DFT results

Q: What does LC-ωPBE-D3(BJ)/SMD//B3LYP-D4 give for the aqueous cleavage of the Si-O bond of SiF3-OSi(OH)3 (a cluster model of SiO2) by HF2⁻ (6 further explicit waters, etchant at 1 mol/L, associative path) (remark: this method missed its lab check; the change with temperature is unreliable)?
A: The log10 of the Eyring rate constant per bond (s⁻¹) at 80 °C and 1 M etchant is 8.1.

Task: estimate the r²SCAN-D4/SMD//B3LYP-D4 result for H3O⁺-mediated hydrolysis of the Si-H bond of the SiH2(GeH3)-H cluster (model for SiGe) in water (1 M etchant, +3 explicit H2O, direct reaction, no adduct formed) (remark: this method missed its lab check; the change with temperature is unreliable; probably too high, as the hydronium must stay beside the bond).
Answer: log10 of the Eyring rate constant per bond (s⁻¹) at 80 °C and 1 M etchant -6.2 and log10 of the Eyring rate constant per bond (s⁻¹) at 160 °C and 1 M etchant -4.3

Q: What does r²SCAN-D4/SMD//B3LYP-D4 give for the reaction of the SiGe model cluster Si(GeH3)2(OH)-GeH3 with HF2⁻ and NH4⁺ in water that breaks the Si–Ge bond (with 3 extra water molecules treated explicitly, 1 mol L⁻¹ preassembled etchant, via an associative pathway) (remark: this method missed its lab check; the change with temperature is unreliable; ωB97M-V's barriers for Ge and SiGe are far above those from measured etch rates)?
A: The base-10 logarithm of the per-bond Eyring rate in s⁻¹ at 80 °C and a pre-associated etchant concentration of 1 mol L⁻¹ is 2.0.

Q: What does LC-ωPBE-D3(BJ)/SMD//B3LYP-D4 give for the aqueous cleavage of the Sn-O bond of Sn(OH)3-OIn(OH)2(H2O) (a cluster model of an oxide of In, Ga, Zn or Sn, such as IGZO or ITO) by oxalic acid (1 M etchant, 3 more waters treated explicitly, bond from the metal to the incoming group forms first) (remark: this method missed its lab check; the metal has fewer neighbors than in many solids, so may react far more easily than its film; the metal may hold too few waters; ωB97M-V's barriers on metals are below measured ones; forms with a further bridge, which can be much lower, were left out)?
A: The log10 of the Eyring rate constant per bond (s⁻¹) at 25 °C and 1 M etchant is -0.1.

Task: estimate the LC-ωPBE-D3(BJ)/SMD//B3LYP-D4 result for the reaction of Sc(OH)F(H2O)–NHSc(OH)2(H2O) (model compound for ScN) with HF and the H3O⁺ ion that cleaves the Sc–N linkage in water (explicit solvation by 3 extra waters, 1 molar etchant in preassociated form, bond from metal to entering group formed first) (remark: this method missed its lab check; the change with temperature is unreliable; the metal has fewer neighbors than in many solids, so may react far more easily than its film; the metal may hold too few waters; ωB97M-V's barriers on metals are below measured ones; forms with a further bridge, which can be much lower, were left out).
Answer: base-10 logarithm of the per-bond Eyring rate in s⁻¹ at 80 °C and a pre-associated etchant concentration of 1 mol L⁻¹ 4.8

Task: estimate the r²SCAN-D4/SMD//B3LYP-D4 result for H2O attack on the Si–Si bond of the silicon model cluster SiH3–SiH3 in aqueous solution (no-adduct direct mechanism, +1 explicit H2O, neat water) (remark: this method missed its lab check; the change with temperature is unreliable).
Answer: log10 k (Eyring, per bond, k in s⁻¹, 80 °C, pure water) -10.3 and log10 k (Eyring, per bond, k in s⁻¹, 160 °C, pure water) -7.1

Task: estimate the r²SCAN-D4/SMD//B3LYP-D4 result for the reaction of YCl2(H2O)–OY(OH)2(H2O) (model compound for Y2O3) with HF and the H3O⁺ ion that cleaves the Y–O linkage in water (explicit solvation by 3 extra waters, 1 molar etchant in preassociated form, bond from metal to entering group formed first) (remark: this method missed its lab check; the change with temperature is unreliable; the metal has fewer neighbors than in many solids, so may react far more easily than its film; the metal may hold too few waters; ωB97M-V's barriers on metals are below measured ones; forms with a further bridge, which can be much lower, were left out).
Answer: base-10 logarithm of the per-bond Eyring rate in s⁻¹ at 80 °C and a pre-associated etchant concentration of 1 mol L⁻¹ 8.3

Task: estimate the PBE0-D3(BJ)/SMD//B3LYP-D4 result for oxidation in aqueous solution of the Si-Si bond in SiF2-Si on an edge of a ten-silicon-atom cage capped with H, mimicking a (100) face, by H2O2 together with HCl (1 mol dm⁻³ preassociated etchant, 3 further water molecules treated explicitly, oxidation in more than one elementary step) (remark: this method missed its lab check; the change with temperature is unreliable).
Answer: base-10 logarithm of the per-bond Eyring rate in s⁻¹ at 80 °C and a pre-associated etchant concentration of 1 mol L⁻¹ 0.6

Task: estimate the ωB97M-V/C-PCM//B3LYP-D4 result for the aqueous cleavage of the Si-N bond of Si(NH2)2F-NHSiH3 (a cluster model of silicon nitride) by water (helped by H3PO4) (3 further explicit waters, etchant at 1 mol/L, associative path) (remark: this method missed its lab check; the change with temperature is unreliable; probably overstates the barrier, as another protonated group would leave first; another of the molecules may react from a side branch more easily; ωB97M-V's Si-N barriers are far below those from measured etch rates).
Answer: log10 of the Eyring rate constant per bond (s⁻¹) at 80 °C and 1 M etchant 3.2 and log10 of the Eyring rate constant per bond (s⁻¹) at 160 °C and 1 M etchant 5.1

Q: What does ωB97M-V/C-PCM//B3LYP-D4 give for the breaking of the Si-N bond of Si(SiH3)3-NHSiH3 by H3PO4 in water (silicon-rich nitride cluster model) (1 M etchant, +3 explicit H2O, direct reaction, no adduct formed) (remark: this method missed its lab check; the change with temperature is unreliable; rough, as its top isn't a saddle; ωB97M-V's Si-N barriers are far below those from measured etch rates)?
A: The log10 of the Eyring rate constant per bond (s⁻¹) at 80 °C and 1 M etchant is 0.2 and the log10 of the Eyring rate constant per bond (s⁻¹) at 160 °C and 1 M etchant is 0.7.

Task: estimate the LC-ωPBE-D3(BJ)/SMD//B3LYP-D4 result for the aqueous oxidation of the Si-H bond of Si(SiH3)2F-H (a cluster model of silicon) by H2O2 with F⁻ (1 mol dm⁻³ preassociated etchant, 3 further water molecules treated explicitly, oxidation in more than one elementary step) (remark: this method missed its lab check; the change with temperature is unreliable).
Answer: base-10 logarithm of the per-bond Eyring rate in s⁻¹ at 80 °C and a pre-associated etchant concentration of 1 mol L⁻¹ -3.1

Task: estimate the r²SCAN-D4/SMD//B3LYP-D4 result for the water-only wet etch step on an oxidized Hf nitride surface (cluster Hf(OH)3-NH2, Hf-N bond hydrolyzed) (hydrolysis in pure water, 3 additional explicit water molecules) (remark: this method missed its lab check; the change with temperature is unreliable; the metal has fewer neighbors than in many solids, so may react far more easily than its film; the metal may hold too few waters; ωB97M-V's barriers on metals are below measured ones).
Answer: log10 k (Eyring, per bond, k in s⁻¹, 80 °C, pure water) 5.9 and log10 k (Eyring, per bond, k in s⁻¹, 160 °C, pure water) 7.1

Task: estimate the PBE0-D3(BJ)/SMD//B3LYP-D4 result for aqueous-phase oxidation by peroxyacetic acid of the Si-Si bond in silicon modeled as a Si(OH)3-SiH2SiH3 cluster (3 extra explicit H2O, [etchant] = 1 M, multistep oxidation pathway) (remark: this method missed its lab check; the change with temperature is unreliable).
Answer: log10 of the Eyring rate constant per bond (s⁻¹) at 80 °C and 1 M etchant 1.6

Q: What does ωB97M-V/C-PCM//B3LYP-D4 give for Zr–N bond scission in Zr(OH)3-NHZr(OH)3 (oxidized Zr nitride surface cluster) by aqueous H2O2 with retention of the O–O bond (1 M etchant, 3 more waters treated explicitly, bond from the metal to the incoming group forms first) (remark: this method missed its lab check; the metal has fewer neighbors than in many solids, so may react far more easily than its film; the metal may hold too few waters; ωB97M-V's barriers on metals are below measured ones; forms with a further bridge, which can be much lower, were left out)?
A: The log10 of the Eyring rate constant per bond (s⁻¹) at 25 °C and 1 M etchant is 1.0.

Task: estimate the LC-ωPBE-D3(BJ)/SMD//B3LYP-D4 result for the reaction of F⁻ and NH4⁺ with Ge(GeH3)3-GeH3 in water breaking the Ge-Ge bond (cluster model of Ge) (1 M pre-complexed etchant, +3 explicit H2O, direct reaction, no adduct formed) (remark: this method missed its lab check; the change with temperature is unreliable; ωB97M-V's barriers for Ge and SiGe are far above those from measured etch rates).
Answer: base-10 logarithm of the per-bond Eyring rate in s⁻¹ at 80 °C and a pre-associated etchant concentration of 1 mol L⁻¹ -15.5

Task: estimate the LC-ωPBE-D3(BJ)/SMD//B3LYP-D4 result for wet-etch cleavage of the Si-C bond of Si(OH)3-C6H5 by HF in water (cluster stand-in for an as-deposited or plasma-exposed low-k film) (1 M etchant, +3 explicit H2O, direct reaction, no adduct formed) (remark: this method missed its lab check; the change with temperature is unreliable).
Answer: log10 of the Eyring rate constant per bond (s⁻¹) at 80 °C and 1 M etchant -7.8

Task: estimate the LC-ωPBE-D3(BJ)/SMD//B3LYP-D4 result for the aqueous cleavage of the Si-O bond of SiF3-OSiF3 (a cluster model of SiO2) by HF2⁻ (3 further explicit waters, etchant at 1 mol/L, associative path) (remark: this method missed its lab check; the change with temperature is unreliable; rough, as its top isn't a saddle).
Answer: log10 of the Eyring rate constant per bond (s⁻¹) at 80 °C and 1 M etchant 7.0

Q: What does PBE0-D3(BJ)/SMD//B3LYP-D4 give for the breaking of the silicon-silicon bond in Si(SiH3)F2-SiH3 (a molecular model of silicon) by the HF2⁻ ion in water (1 M etchant, 6 more waters treated explicitly, associative channel) (remark: this method missed its lab check; the change with temperature is unreliable; rough, as its top isn't a saddle; B3LYP-D4 and ωB97M-V disagree, so the saddle may be misplaced)?
A: The log10 of the Eyring rate constant per bond (s⁻¹) at 80 °C and 1 M etchant is 3.2.

Q: What does ωB97M-V/C-PCM//B3LYP-D4 give for the aqueous cleavage of the Mo-O bond of MoO2(OH)-OMoO2OH (a cluster model of MoO3) by water (2 further explicit waters, in pure water, hydrolysis) (remark: this method missed its lab check; the change with temperature is unreliable; the metal has fewer neighbors than in many solids, so may react far more easily than its film; the metal may hold too few waters; ωB97M-V's barriers on metals are below measured ones; forms with a further bridge, which can be much lower, were left out)?
A: The log10 k (Eyring, per bond, k in s⁻¹, 80 °C, pure water) is 7.0 and the log10 k (Eyring, per bond, k in s⁻¹, 160 °C, pure water) is 8.0.

Task: estimate the r²SCAN-D4/SMD//B3LYP-D4 result for Si-O bond cleavage in SiF-O by aqueous H3PO4, at a vertex of the Si6O9 prism on the lateral edge between its two triangles, other vertices bearing H (SiO2 cluster model) (1 M etchant, 3 more waters treated explicitly, associative channel) (remark: this method missed its lab check; the change with temperature is unreliable; the vibrations don't confirm a saddle).
Answer: log10 of the Eyring rate constant per bond (s⁻¹) at 80 °C and 1 M etchant 2.1 and log10 of the Eyring rate constant per bond (s⁻¹) at 160 °C and 1 M etchant 2.0

Q: What does PBE0-D3(BJ)/SMD//B3LYP-D4 give for the aqueous cleavage of the Ti-O bond of TiF3-OTi(OH)3 (a cluster model of TiO2) by OH⁻ (3 further explicit waters, etchant at 1 mol/L, hydrolysis) (remark: this method missed its lab check; the change with temperature is unreliable; rough, as its top isn't a saddle; the metal has fewer neighbors than in many solids, so may react far more easily than its film; the metal may hold too few waters; ωB97M-V's barriers on metals are below measured ones; forms with a further bridge, which can be much lower, were left out)?
A: The log10 of the Eyring rate constant per bond (s⁻¹) at 80 °C and 1 M etchant is 8.0.

Q: What does PBE0-D3(BJ)/SMD//B3LYP-D4 give for Si–N bond cleavage by F⁻ in the silicon nitride cluster model SiF3-NHSi(OH)3 in aqueous solution (1 M etchant, 3 more waters treated explicitly, associative channel) (remark: this method missed its lab check; the change with temperature is unreliable; ωB97M-V's Si-N barriers are far below those from measured etch rates)?
A: The log10 of the Eyring rate constant per bond (s⁻¹) at 80 °C and 1 M etchant is 6.0.

Q: What does LC-ωPBE-D3(BJ)/SMD//B3LYP-D4 give for the reaction of the HF2⁻ anion with Sn(OH)3–OSn(OH)3 (model compound for SnO2) that cleaves the Sn–O linkage in water (no extra explicit H2O, [etchant] = 1 M, pathway where the new group coordinates to the metal first) (remark: this method missed its lab check; the change with temperature is unreliable; the metal has fewer neighbors than in many solids, so may react far more easily than its film; the metal may hold too few waters; with so few waters the barrier may be far off; ωB97M-V's barriers on metals are below measured ones; forms with a further bridge, which can be much lower, were left out)?
A: The log10 of the Eyring rate constant per bond (s⁻¹) at 80 °C and 1 M etchant is 5.5.

Q: What does LC-ωPBE-D3(BJ)/SMD//B3LYP-D4 give for aqueous HF/H3O⁺ cleavage of the B-N bond of the B(NH2)(OH)-NHB(NH2)2 cluster, a model of boron nitride (with 3 extra water molecules treated explicitly, 1 mol L⁻¹ preassembled etchant, via an associative pathway) (remark: this method missed its lab check; the change with temperature is unreliable; probably overstates the barrier, as another protonated group would leave first; rough, as its top isn't a saddle)?
A: The base-10 logarithm of the per-bond Eyring rate in s⁻¹ at 80 °C and a pre-associated etchant concentration of 1 mol L⁻¹ is 2.2.

Q: What does LC-ωPBE-D3(BJ)/SMD//B3LYP-D4 give for Si–C bond scission by water in the low-k SiOCH cluster model Si(CH3)(OH)2–CH3 under aqueous conditions (3 extra explicit water molecules, water only, dissociative route) (remark: this method missed its lab check; the change with temperature is unreliable)?
A: The log10 k (Eyring, per bond, k in s⁻¹, 80 °C, pure water) is -18.6 and the log10 k (Eyring, per bond, k in s⁻¹, 160 °C, pure water) is -14.4.

Task: estimate the ωB97M-V/C-PCM//B3LYP-D4 result for Si–O bond cleavage by aqueous HF2⁻ in the low-k organosilicate cluster model Si(CH3)F2-OSiH3 (1 M etchant, 3 more waters treated explicitly, associative channel) (remark: this method missed its lab check; the change with temperature is unreliable; the vibrations don't confirm a saddle).
Answer: log10 of the Eyring rate constant per bond (s⁻¹) at 80 °C and 1 M etchant 2.9

Q: What does ωB97M-V/C-PCM//B3LYP-D4 give for the breaking of the In-O bond in [In(OH)3-OSi(OH)3]⁻ (a model cluster for indium silicate) by HF in aqueous solution (1 M etchant, 3 more waters treated explicitly, bond from the metal to the incoming group forms first) (remark: this method missed its lab check; the change with temperature is unreliable; the metal has fewer neighbors than in many solids, so may react far more easily than its film; the metal may hold too few waters; ωB97M-V's barriers on metals are below measured ones; forms with a further bridge, which can be much lower, were left out)?
A: The log10 of the Eyring rate constant per bond (s⁻¹) at 80 °C and 1 M etchant is 9.0.

Q: What does r²SCAN-D4/SMD//B3LYP-D4 give for Hf-O bond breaking by H3PO4(aq) in HfO2 modeled as a Hf(OH)3-OHf(OH)3 cluster (microsolvated with 1 extra explicit H₂O, c(etchant) = 1 mol L⁻¹, new group adds to the metal first) (remark: this method missed its lab check; the change with temperature is unreliable; the metal has fewer neighbors than in many solids, so may react far more easily than its film; the metal may hold too few waters; ωB97M-V's barriers on metals are below measured ones; forms with a further bridge, which can be much lower, were left out)?
A: The log10 of the Eyring rate constant per bond (s⁻¹) at 80 °C and 1 M etchant is 4.6 and the log10 of the Eyring rate constant per bond (s⁻¹) at 160 °C and 1 M etchant is 5.8.

Q: What does r²SCAN-D4/SMD//B3LYP-D4 give for the aqueous cleavage of the Si-O bond of SiF3-OSi(OH)3 (a cluster model of SiO2) by F⁻ (2 further explicit waters, etchant at 1 mol/L, associative path) (remark: this method missed its lab check; the change with temperature is unreliable)?
A: The log10 of the Eyring rate constant per bond (s⁻¹) at 80 °C and 1 M etchant is 6.9.

Task: estimate the r²SCAN-D4/SMD//B3LYP-D4 result for the aqueous cleavage of the Si-H bond of Si(OH)-H on an edge of a ten-atom cage cut from silicon and capped with H, as on a (100) face (a cluster model of silicon) by HF2⁻ with NH4⁺ (3 further explicit waters, etchant at 1 mol/L, its parts already together, direct path with no adduct) (remark: this method missed its lab check; the change with temperature is unreliable).
Answer: base-10 logarithm of the per-bond Eyring rate in s⁻¹ at 80 °C and a pre-associated etchant concentration of 1 mol L⁻¹ -0.2

Task: estimate the PBE0-D3(BJ)/SMD//B3LYP-D4 result for the aqueous-phase hydrolysis of the Ga-N linkage by H3O⁺ in the GaCl2(H2O)-NHGa(OH)2(H2O) cluster representing GaN (3 additional explicit water molecules, 1 M etchant, hydrolysis) (remark: this method missed its lab check; the change with temperature is unreliable; the metal has fewer neighbors than in many solids, so may react far more easily than its film; the metal may hold too few waters; ωB97M-V's barriers on metals are below measured ones; forms with a further bridge, which can be much lower, were left out).
Answer: log10 of the Eyring rate constant per bond (s⁻¹) at 80 °C and 1 M etchant 1.0 and log10 of the Eyring rate constant per bond (s⁻¹) at 160 °C and 1 M etchant 1.1

Q: What does ωB97M-V/C-PCM//B3LYP-D4 give for NH2O⁻ attack in aqueous solution that breaks the Si–Si bond of SiF-Si at a (111)-type corner of a ten-atom silicon cage passivated with hydrogen (1 M etchant, 3 more waters treated explicitly, associative channel) (remark: this method missed its lab check; the change with temperature is unreliable)?
A: The log10 of the Eyring rate constant per bond (s⁻¹) at 80 °C and 1 M etchant is 5.7.